1. orthorhombic La2ZrO5 (#63), neutral interstitial Li, 32-atom supercell, referenced to the pure elements: r2SCAN meta-GGA E_f 0.26 eV
2. Fe6Co (I4/mmm), (001) surface, 9.8 Å film: PBEsol+SOC surface formation energy 2.93 J/m²
3. (100)-oriented tetragonal FeCo5Ni2 surface (#139), d_slab = 3.5 Å: r2SCAN meta-GGA electronic density of states near the Fermi level (within about 0.2 eV) 0.829 states/eV per atom, largest local magnetic moment (spin contribution) 3.218 μ_B
4. rhombohedral SnGe2Si3N8 (#160), Bi incorporated on the Ge sublattice (4-fold site), 1 in every 4 substituted: N12 (remark: doubtful) total magnetic moment per cell 0.344 μ_B, largest local magnetic moment (spin contribution) 0.096 μ_B
5. (101)-oriented tetragonal RbCaF3 surface (#127), d_slab = 14.5 Å: SCAN+rVV10 calculated direct gap Eg,dir 6.220 eV [experimental value: bulk RbCaF3 (perovskite, Pm-3m): band gap 10.8 eV (impurity luminescence excitation spectrum)]
6. hexagonal Cu6AlSn (#187): r2SCAN meta-GGA atomic volume 13.1 Å³/atom
7. trigonal HfTa3C2 (#164), Na incorporated on the Hf sublattice, 25% Na-doped: r2SCAN meta-GGA electronic density of states near the Fermi level (within about 0.4 eV) 0.499 states/eV per atom
8. orthorhombic InGeI3 (#63): GGA-PBEsol lowest optical phonon frequency at Γ (imaginary shown as negative) 17.66 cm^-1
9. In2CrTeO8 (Cmmm), F substituting for O (next to 1 Cr), 1 in 16: r2SCAN meta-GGA cell parameter a 6.640 Å, unit-cell edge length b 6.835 Å, c lattice constant 6.257 Å, mean separation between the doped site and its nearest neighbour (NN) 2.013 Å, relative change in volume per atom 0.905 %
10. Rb4IrO4 (C2/m), (010) surface, 9.7 Å film: HSE06 hybrid DFT E_vac − E_VBM 3.95 eV
11. (010)-oriented monoclinic InGa4AlSb6 surface (#8), d_slab = 13.1 Å: r2SCAN+D4 E_vac − E_VBM 4.92 eV
12. orthorhombic Sc6NiGa5 (#65): r2SCAN+rVV10 (remark: doubtful: it includes the strain energy of another functional's geometry) formation energy -0.63 eV/atom
13. tetragonal ThAu2Si2 (#139): r2SCAN meta-GGA cell parameter a 4.356 Å, c lattice constant 10.09 Å, volumetric mass density 11.83 g/cm³, mean nearest-neighbour (NN) spacing 2.611 Å, shortest interatomic distance 2.312 Å [experimental value: a = 4.295, c = 10.347 Å (ThCr2Si2 type, annealed at 500 C, X-ray powder diffraction)]
14. (010)-oriented orthorhombic Ag2GeSbS4 surface (#31), d_slab = 12.0 Å: HSE06 hybrid DFT (remark: doubtful: it includes the strain energy of another functional's geometry) surface formation energy 0.11 J/m²
15. FeNiAu2 (P4mm), Pd substituting for Ni, 1 in 8: HSE06 hybrid DFT electronic density of states near the Fermi level (within about 0.4 eV) 0.307 states/eV per atom, spin polarisation of the electronic states near the Fermi level -29.43 %, total magnetic moment per cell 32.01 μ_B, largest local magnetic moment (spin contribution) 3.444 μ_B
16. (100)-oriented monoclinic AuCu2NiSn2 surface (#12), d_slab = 6.5 Å: r2SCAN+rVV10 surface formation energy 1.09 J/m²
17. (110)-oriented tetragonal Ni3Cu surface (#123), d_slab = 5.2 Å: r2SCAN meta-GGA mean nearest-neighbour (NN) spacing 2.423 Å, distance between the top and bottom atomic planes of the slab 3.520 Å, shortest interatomic distance 2.402 Å
18. Ba5Sr3Ca2Zn2 (Imm2): r2SCAN meta-GGA incompressibility 13 GPa
19. orthorhombic BaMg5Ga2 (#71): HSE06 hybrid DFT electronic density of states near the Fermi level (within about 0.4 eV) 0.340 states/eV per atom
20. (110)-oriented tetragonal Mg3Y2Sc surface (#123), d_slab = 5.2 Å: r2SCAN meta-GGA surface formation energy 1.02 J/m²
21. tetragonal BaMg8Al4 (#139): r2SCAN+D3(BJ)+SOC electronic density of states near the Fermi level (within about 0.4 eV) 0.365 states/eV per atom
22. Heusler FeCo2Ge (Fm-3m), Rh substituting for Co, 1 in 16: rMS-RPBEl (remark: doubtful: the average over energy may be far from the value at the Fermi level itself, and can even change the other way) electronic density of states near the Fermi level (within about 0.4 eV) 0.661 states/eV per atom, spin polarisation of the electronic states near the Fermi level -51.29 %
23. (110)-oriented orthorhombic YPtGa4 surface (#63), d_slab = 8.1 Å: r2SCAN+SOC electronic density of states near the Fermi level (within about 0.2 eV) 0.448 states/eV per atom
24. (010)-oriented monoclinic Ga2AlBAs4 surface (#8), d_slab = 9.6 Å: HSE06 hybrid DFT electron affinity (EA) 4.20 eV
25. orthorhombic Cd3Zn5Te8 (#25), I incorporated on the Te sublattice (site 5 of 6), 1 in every 16 substituted: r2SCAN meta-GGA cell parameter a 4.446 Å, unit-cell edge length b 9.016 Å, c lattice constant 12.58 Å, mean distance between the dopant and its 4 nearest neighbours 2.959 Å, relative change in volume per atom 1.657 %
26. rhombohedral Cm3CdO4 (#166), neutral Cm incorporated on the Cd sublattice, supercell of 32 atoms: GGA-PBEsol total magnetic moment per cell 6.688 μ_B, largest local magnetic moment (spin contribution) 6.253 μ_B
27. (001)-oriented tetragonal NiTa2O6 surface (#136), d_slab = 9.0 Å: HSEsol (remark: doubtful: it includes the strain energy of another functional's geometry) surface formation energy 2.51 J/m²
28. (11-20)-oriented trigonal BaCaCu2Si2 surface (#164), d_slab = 8.2 Å: r2SCAN meta-GGA mean nearest-neighbour (NN) spacing 2.582 Å, distance between the top and bottom atomic planes of the slab 6.699 Å, shortest interatomic distance 2.278 Å
29. (110)-oriented cubic YAg2Al surface (#225), d_slab = 9.5 Å: DFT-LDA electronic density of states near the Fermi level (within about 0.2 eV) 0.572 states/eV per atom
30. Pt2Si3 (P63/mmc), Rh substituting for Si (6-fold site), 16.7% Rh: r2SCAN+SOC electronic density of states near the Fermi level (within about 0.4 eV) 0.374 states/eV per atom
31. CdI2-type SiS2 (P-3m1), Mg substituting for Si, 6.25% Mg: HSE06 hybrid DFT calculated max. energy gap near EF 1.988 eV, calculated energy separation between the highest filled and lowest empty states 0.000 eV
32. (010)-oriented orthorhombic Ba3SiI2 surface (#70), d_slab = 6.9 Å: HSE06 hybrid DFT E_vac − E_VBM 2.75 eV